DFT results

An O atom (bonded to 1 In and 2 Ga at 1.85 to 2.10 Å) in amorphous mixed oxide of indium, gallium and zinc in the atomic proportions 3:1:1 (defect-free, melt-quenched sample 4) was studied in HSE06 on r²SCAN geometries (remark: such values missed their lab check; a learned potential made the glass), where its ¹⁷O C_Q equals 6.40 MHz. The reaction Si2H6(g) + Cl* → SiH3* + SiH3Cl(g) (exchange with a surface group; the two bonds swap partners) at a surface Si atom that is rebonded to a step on Si(001)-(2×1):Cl with rebonded SB steps (4.73 nm² surface cell) was studied in rev-vdW-DF2//r²SCAN+rVV10 (remark: not checked against measurements), where its binding energy before reaction (negative if bound) equals -0.30 eV. Within transition-state theory on r²SCAN+rVV10, the reaction N-H* + SiHCl3 → N-SiHCl2* + HCl on a-Si2N2O with NH2, OH and NH surface densities of 1.7, 3.4 and 3.4 nm⁻² (surface cell area 1.18 nm², p = 10 Pa) (remark: this method missed its lab check on sticking probabilities; includes a surface proton's move; its edge-sharing tetrahedra may be unusually reactive; one patch of a glass that a learned potential made; the product isn't quite the equation's; the slab has a lower form; with estimated vibrations) is found to have a log10(net TOF / s⁻¹) at 150 °C, without competing reactions of -1.3, a log10(net TOF / s⁻¹) at 250 °C, without competing reactions of -1.2, a log10(net TOF / s⁻¹) at 350 °C, without competing reactions of -1.1 and a log10(net TOF / s⁻¹) at 450 °C, without competing reactions of -1.0. Within r²SCAN+rVV10, the removal of one surface atom as Rh(g) on clean Rh(111) surface after uptake of 16.1 H atoms/nm² (0.75 nm² surface cell) (remark: not checked against measurements; an upper bound; r2SCAN+rVV10's magnetism here may be an artefact) is found to have an E_rem, lowest value among the sites found, any ligands sourced from the surface of 7.00 eV. Within PBE0-D3(BJ), the gas-phase reaction Zr(NMe2)4(thf) → Zr(NMe2)4 + THF (thf: tetrahydrofuran) (remark: not checked against measurements) is found to have a BDE at 298 K of 46.6 kJ/mol and a reaction entropy at 298 K and 1 bar of 186 J/(mol K). an isolated system of one neutral palladium atom and one neutral tellurium atom (ΔE = E_pair − ΣE_atom, lowest electronic state identified) was studied in scalar-relativistic r²SCAN (remark: not checked against measurements), where its interatomic potential at 1.4 Å equals 43.50 eV, its interatomic potential at 1.5 Å equals 26.51 eV, its interatomic potential at 1.6 Å equals 15.55 eV, its interatomic potential at 1.8 Å equals 3.882 eV, its interatomic potential at 2 Å equals -0.849 eV and its interatomic potential at 2.2 Å equals -2.517 eV. Within r²SCAN+rVV10//rev-vdW-DF2, the reaction CH3CO* → CH3* + CO* on W(110) (remark: not checked against measurements) is found to have a ΔE_rxn (species adsorbed separately) of -0.08 eV. Within RPBE//r²SCAN+rVV10, the reaction Al(SCH3)3* → Al(SCH3)3(g) at the added Al atom (originally bonded to 5 F) on alpha-AlF3 (01-12) slab with one surplus AlF3 formula unit on the surface (1.92 nm² surface cell) (remark: not checked against measurements) is found to have a desorption energy (E_des) of the etch product of 1.47 eV. Within r²SCAN+rVV10, a cluster of 3 Co atoms on Si0.5Ge0.5(100)-2×1 whose dimer atoms are all singly H-terminated (lowest-energy configuration found, surface reaction allowed) (remark: this method missed its lab check; an atom lies within the surface; it reacts with the surface, and a lower structure may well be missing; its magnetic state differs between methods) is found to have a mean adsorption energy per atom relative to free atoms (positive = exothermic) of 3.58 eV. the gas-phase reaction CH3NC(CH3)NCO → CH3NC(CH3)N + CO was studied in rev-vdW-DF2//PBE0-D3(BJ) (remark: not checked against measurements; a species has a lower, rearranged form), where its molar enthalpy of reaction at 298 K equals 343.2 kJ/mol. Within RPBE, Cl on the Cu site at the (112)[1-10] symmetric tilt grain boundary in θ-CuAl2 (areal solute density 1/0.83 nm⁻²) (remark: not checked against measurements; the solute relaxes over 1 Å off that site) is found to have a ΔE_seg for the lowest-energy segregation site, bulk CuAl2 substitutional reference (negative = attractive) of -1.33 eV. A Co-on-Mo substitution in 3R-MoS2 was studied in r²SCAN+rVV10 with HSE06 band edges (remark: such peaks were too low in GaN; this method missed its lab check on levels), where its PL peak position for radiative electron capture by the 0 charge state equals 0.63 eV.